{"formula": "Hf3C2S", "sg": "No. 194", "xc": "r²SCAN", "electrons per atom (filled shells, Hf 5d)": 2.9, "electrons per atom (filled shells, C 2p)": 3.4, "band centre from the Fermi level (filled shells, C 2p) [eV]": -3.95, "electrons per atom (filled shells, S 3p)": 4.6, "band centre from the Fermi level (filled shells, S 3p) [eV]": -5.70}